DFT results

crystal; symmetry; system; functional; calculated electronic band gap [eV]
Ga3SbN4; No. 156; at the lattice parameters of Ga3AlN4; HSE06; 0.00